Calculated properties

formula	system	method	remark	result
amorphous MoO3 with 4.1 OH per nm² (a model of molybdenum's native oxide)	inhibitor layer of aniline (bound by aniline + OH* → C6H6N* + H2O), 1.46 nm² cell	r2SCAN+rVV10	this method missed its lab check on layers' densities and losses; one patch of a glass that a learned potential made; this layer may not form	saturated surface coverage, with filling stopped when sites run out or the energy gain per further molecule is more than 0.5 eV below that of the first 2.7 molecules per nm²
amorphous WO₃ with an OH density of 4.1 nm⁻², as a model of native W oxide	inhibitor layer of pyridine (bound by pyridine + H* → C5H6N*), 1.46 nm² supercell	ωB97M-V//r2SCAN+rVV10	r2SCAN+rVV10 missed its lab check on layers' densities and losses; one more molecule would fit; one patch of a glass that a learned potential made; this layer may not form	saturated surface coverage, with filling stopped when sites run out or the energy gain per further molecule is more than 0.5 eV below that of the first 2.0 molecules per nm²
a-Al₂O₃ with an OH site density of 7.2 sites/nm²	inhibitor layer of ethanol (bound by EtOH + OH* → C2H5O* + H2O), 1.11 nm² supercell	rev-vdW-DF2//r2SCAN+rVV10	r2SCAN+rVV10 missed its lab check on layers' densities and losses; one patch of a glass that a learned potential made; the slab has a lower form	saturated surface coverage, with filling stopped when sites run out or the energy gain per further molecule is more than 0.6 eV below that of the first 5.4 molecules per nm²
bare TiN(100)	inhibitor layer of hexafluoroacetylacetone (enol) (bound by Hhfac → C5HO2F6* + ½ H2), 1.78 nm² cell	optB88-vdW//r2SCAN+rVV10	r2SCAN+rVV10 missed its lab check on layers' densities and losses; its electronic state is in doubt; the full layer is bonded otherwise than a lone molecule	saturated surface coverage, with filling stopped when sites run out or the energy gain per further molecule is more than 2.0 eV below that of the first 2.8 molecules per nm²
clean W(110)	inhibitor layer of methanesulfonic acid (bound by MeSO3H → CH3SO3* + ½ H2), 1.48 nm² supercell	optB88-vdW//r2SCAN+rVV10	r2SCAN+rVV10 missed its lab check on layers' densities and losses	saturated surface coverage, with filling stopped when sites run out or the energy gain per further molecule is more than 2.0 eV below that of the first 6.1 molecules per nm²
bare Mo(110)	inhibitor layer of ethanol (bound by EtOH → C2H5O* + ½ H2), 1.54 nm² cell	rev-vdW-DF2//r2SCAN+rVV10	r2SCAN+rVV10 missed its lab check on layers' densities and losses	saturated surface coverage, with filling stopped when sites run out or the energy gain per further molecule is more than 1.3 eV below that of the first 5.9 molecules per nm²
methylated a-SiO₂ representing SiOCH, with surface densities of 2.8 nm⁻² for Si-CH₃ and 1.4 nm⁻² for OH	inhibitor layer of benzoic acid (bound by PhCOOH + OH* → C7H5O2* + H2O), 1.45 nm² supercell	ωB97M-V//r2SCAN+rVV10	r2SCAN+rVV10 missed its lab check on layers' densities and losses; another form might fill its gaps; one patch of a glass that a learned potential made; the slab may have a lower form; this layer may not form	saturated surface coverage, with filling stopped when sites run out or the energy gain per further molecule is more than 0.6 eV below that of the first 0.7 molecules per nm²
a-Ta₂O₅ with an OH site density of 4.7 sites/nm²	inhibitor layer of acetylacetone (enol) (bound by Hacac + OH* → C5H7O2* + H2O), 1.27 nm² supercell	ωB97M-V//r2SCAN+rVV10	r2SCAN+rVV10 missed its lab check on layers' densities and losses; one patch of a glass that a learned potential made; the slab has a lower form	saturated surface coverage, with filling stopped when sites run out or the energy gain per further molecule is more than 1.0 eV below that of the first 3.1 molecules per nm²
a-HfO₂ with an OH site density of 6.7 sites/nm²	inhibitor layer of aniline (bound by aniline + OH* → C6H6N* + H2O), 1.19 nm² supercell	rev-vdW-DF2//r2SCAN+rVV10	r2SCAN+rVV10 missed its lab check on layers' densities and losses; one patch of a glass that a learned potential made; the full layer is unfavourable at 200 °C and 100 Pa	saturated surface coverage, with filling stopped when sites run out or the energy gain per further molecule is more than 0.6 eV below that of the first 4.2 molecules per nm²
hydroxylated monoclinic ZrO2(-111), with 4.5 bridging OH per nm²	inhibitor layer of acetylacetone (enol) (bound by Hacac + OH* → C5H7O2* + H2O), 1.33 nm² cell	HSE06-D3(BJ)//r2SCAN+rVV10	r2SCAN+rVV10 missed its lab check on layers' densities and losses	saturated surface coverage, with filling stopped when sites run out or the energy gain per further molecule is more than 1.0 eV below that of the first 3.0 molecules per nm²
bare Cu(110)	inhibitor layer of aniline (bound by aniline → C6H6N* + ½ H2), 1.08 nm² cell	optB88-vdW//r2SCAN+rVV10	r2SCAN+rVV10 missed its lab check on layers' densities and losses	saturated surface coverage, with filling stopped when sites run out or the energy gain per further molecule is more than 0.9 eV below that of the first 4.6 molecules per nm²
bare Ru(0001)	inhibitor layer of trimethylamine (bound by NMe3 → C3H8N* + ½ H2), 1.57 nm² cell	r2SCAN+rVV10	this method missed its lab check on layers' densities and losses	saturated surface coverage, with filling stopped when sites run out or the energy gain per further molecule is more than 1.1 eV below that of the first 3.2 molecules per nm²
ZnO(0001) (wurtzite, hydroxylated, bridging OH 5.6/nm²)	inhibitor layer of butanethiol (bound by BuSH + OH* → C4H9S* + H2O), 1.44 nm² supercell	optB88-vdW//r2SCAN+rVV10	r2SCAN+rVV10 missed its lab check on layers' densities and losses	saturated surface coverage, with filling stopped when sites run out or the energy gain per further molecule is more than 1.0 eV below that of the first 5.5 molecules per nm²
amorphous TiO2 with 4.1 OH per nm²	inhibitor layer of acetic acid (bound by AcOH + OH* → C2H3O2* + H2O), 1.46 nm² cell	HSE06-D3(BJ)//r2SCAN+rVV10	r2SCAN+rVV10 missed its lab check on layers' densities and losses; one patch of a glass that a learned potential made	saturated surface coverage, with filling stopped when sites run out or the energy gain per further molecule is more than 1.0 eV below that of the first 4.1 molecules per nm²
amorphous Si₃N₄ surface with 4.3 NH₂ nm⁻² and 4.3 NH nm⁻²	inhibitor layer of trimethoxy(phenyl)silane (bound by SiPh(OMe)3 + H* → SiC8H11O2* + CH4O), 1.16 nm² supercell	HSE06-D3(BJ)//r2SCAN+rVV10	r2SCAN+rVV10 missed its lab check on layers' densities and losses; one patch of a glass that a learned potential made; the slab has a lower form; this layer may not form	saturated surface coverage, with filling stopped when sites run out or the energy gain per further molecule is more than 0.5 eV below that of the first 1.7 molecules per nm²
Si(100)-(2×1):Cl with one Cl per dimer atom	inhibitor layer of aniline (bound by aniline + Cl* → C6H6N* + HCl), 1.18 nm² supercell	r2SCAN+rVV10	this method missed its lab check on layers' densities and losses; this layer may not form	saturated surface coverage, with filling stopped when sites run out or the energy gain per further molecule is more than 0.5 eV below that of the first 3.4 molecules per nm²